Calculated properties

MgTe [P63mc, no. 186], (10-10) surface plane, 7.9 Å thick film by DFT (PBEsol) => mean distance to the nearest neighbour 2.745 Å, distance between the film's outermost nuclei 7.240 Å, shortest distance between two atoms 2.681 Å
CuScSe2 [I-42d, no. 122], (110) surface plane, 4.0 Å thick film by DFT (PBEsol) => mean distance to the nearest neighbour 2.420 Å, distance between the film's outermost nuclei 2.065 Å, shortest distance between two atoms 2.384 Å
epsilon-InSe, free-standing 2D crystal, number of layers: 2 by PBE+D3(BJ) => mean distance to the nearest neighbour 2.656 Å, height between the outermost atoms 13.70 Å, mean spacing of the layers 8.326 Å
WSi2, (110) film, about 11 Å thick, with Ta for the outermost W by DFT (PBEsol) => mean distance to the nearest neighbour 2.580 Å, height between the outermost atoms 9.117 Å, distance from a replaced site to the nearest atom of the rest of the film 2.602 Å
Li2TaNbO6 [Amm2], (010) surface, 6.6 Å film by DFT (PBE) => mean distance to the nearest neighbour 1.878 Å, distance between the film's outermost nuclei 6.130 Å, shortest distance between two atoms 1.826 Å
VW3Ge2Si6 [C2/m, no. 12], (100) surface plane, 11.8 Å thick film by DFT (PBEsol) => mean distance to the nearest neighbour 2.547 Å, distance between the film's outermost nuclei 11.08 Å, shortest distance between two atoms 2.417 Å
IrCuGe2 [Pnnm, no. 58], (010) surface plane, 9.8 Å thick film by DFT (PBEsol) => mean distance to the nearest neighbour 2.452 Å, distance between the film's outermost nuclei 8.387 Å, shortest distance between two atoms 2.396 Å
HfSiC2 [P3m1], (11-20) surface, 8.3 Å film by DFT-LDA => mean distance to the nearest neighbour 1.900 Å, distance between the film's outermost nuclei 7.017 Å, shortest distance between two atoms 1.778 Å
InSbSeTe2 [R3m, no. 160], free-standing 2D crystal, layer number N = 1 by PBE+D3(BJ) => mean distance to the nearest neighbour 2.892 Å, height between the outermost atoms 7.039 Å, lattice constant a 4.138 Å
Fe2B [I4/mcm, no. 140], (101) surface plane, 7.9 Å thick film by DFT-LDA => mean distance to the nearest neighbour 2.045 Å, distance between the film's outermost nuclei 6.702 Å, shortest distance between two atoms 1.981 Å
Pt2Bi3Sb [R-3, no. 148], (0001) surface plane, 7.9 Å thick film by DFT (PBEsol) => mean distance to the nearest neighbour 2.815 Å, distance between the film's outermost nuclei 6.230 Å, shortest distance between two atoms 2.789 Å
Nb3W2Mo [P3m1], (11-20) surface, 4.6 Å film by DFT (PBE) => mean distance to the nearest neighbour 2.608 Å, distance between the film's outermost nuclei 2.343 Å, shortest distance between two atoms 2.550 Å
Ta2NbN3 [P-62m, no. 189], (10-10) surface plane, 13.5 Å thick film by DFT (PBEsol) => mean distance to the nearest neighbour 2.045 Å, distance between the film's outermost nuclei 12.53 Å, shortest distance between two atoms 1.964 Å
BAs [P3m1, no. 156], free-standing 2D crystal, number of layers: 4 by rev-vdW-DF2 => mean distance to the nearest neighbour 1.956 Å, height between the outermost atoms 11.12 Å, mean spacing of the layers 3.690 Å
TiCoSi [Pnma], (100) surface, 12.2 Å film by DFT (PBE) => mean distance to the nearest neighbour 2.352 Å, distance between the film's outermost nuclei 12.04 Å, shortest distance between two atoms 2.189 Å
WMo [Cmmm, no. 65], (010) surface plane, 9.0 Å thick film by DFT (PBE) => mean distance to the nearest neighbour 2.681 Å, distance between the film's outermost nuclei 6.622 Å, shortest distance between two atoms 2.665 Å